HSE06 gives MgZrNi2Bi2 (I-42d) a theoretical minimum direct band gap of 0.34 eV.